When ordered InGa₀.₅Al₀.₅BAs₃ in Cm is calculated with LDA, the E_mix (ref. In₂Ga₃AlAs₆ and In₂B₃AlAs₆, both Cm) is -9.464 meV per atom.

We ran r2SCAN on In2Ga2BAlAs6 in Cm (remark: doubtful: it includes the strain energy of another functional's geometry) and found that its E_mix (ref. In₂Ga₃AlAs₆ and In₂B₃AlAs₆, both Cm) is 8.508 meV per atom.